DFT results

| compound | symmetry | system | functional | remark | result |
|---|---|---|---|---|---|
| monoclinic I4K2NaRb | P2/m | - | GGA-PBEsol | - | static dielectric constant 7.0 |
| orthorhombic Hf2NZr | Cmmm | - | HSE | - | volume 17.7 Å³/atom |
| Rb4Pd2SeS3 | Cm | - | r²SCAN | - | highest zone-centre vibration of the computed cell 308.6 cm⁻¹; energy of mixing from Rb2PdS2 and Rb2PdSe2 in the Immm structure 4.107 meV/atom |
| tetragonal GePPd5 | P4/mmm | - | DFT-LDA | - | density of states within about 0.2 eV of the Fermi level 0.439 states/eV per atom |
| orthorhombic CHfTi2 | Cmmm | - | GGA-PBEsol | - | Poisson's ratio (Hill average) 0.275; longitudinal speed of sound in a polycrystal 5.463 km/s; transverse speed of sound in a polycrystal 3.042 km/s; elastic Debye temperature 407.2 K |
| tetragonal LaNiSc2 | P4/mmm | - | GGA-PBEsol | - | resistivity times mean free path, ρλ (mean over directions) 9.741 10⁻¹⁶ Ω m²; resistivity times mean free path, ρλ (in the basal plane) 7.621 10⁻¹⁶ Ω m²; resistivity times mean free path, ρλ (along c) 21.96 10⁻¹⁶ Ω m²; Poisson's ratio (Hill average) 0.279; longitudinal speed of sound in a polycrystal 4.276 km/s; transverse speed of sound in a polycrystal 2.367 km/s |
| hexagonal InPd | P63/mmc | - | r²SCAN | doubtful | mean Fermi velocity 8.993 10⁵ m/s |
| tetragonal iron disilicide | - | -1.6% biaxial strain in the (001) plane | PET-OMat-S (machine-learned potential) | without LO-TO splitting | highest zone-center phonon 538 cm-1 |